| Formula | Symmetry | Case | Functional | ¹³C Fermi contact term a [MHz] | Anisotropic ¹³C HFC A_aniso (A∥ = A_iso + 2A_aniso) [MHz] | Voronoi atomic spin population ρ [electrons] | s-projected spin magnetization within the atom's PAW sphere [electrons] | p-projected spin magnetization within the atom's PAW sphere [electrons] |
|---|---|---|---|---|---|---|---|---|
| 4H-SiC | P63mc | vacancy of Si next to interstitial H, 4H polytype, charge -2, spin 1/2, on the quasi-cubic site of Si, about C1 symmetry, nucleus: C with 4 Si at 1.88 to 1.90 Å, 2.91 Å from the atom with the most spin | DFT-HSE06 | 18.9 | 4.21 | 0.039 | 0.003 | 0.021 |